Q: What does DD-RSH-CAM give for Bi-site Fe (Fe$_{Bi}$) in rhombohedral bismuth(III) selenide?
A: The nearest-neighbour Fe–Se distance, charge state 0 is 2.61 Å, the Δr(Fe) from the lattice site, q = 0 is 0.24 Å, the nearest-neighbour Fe–Se distance, charge state -1 is 2.67 Å and the Δr(Fe) from the lattice site, q = -1 is 0.15 Å.